Calculated properties

HSE06@PBE run on orthorhombic In2AlSb3 [Imm2], (010)-oriented surface, 6.8 Å film finished: theoretical energy band gap = 0.74 eV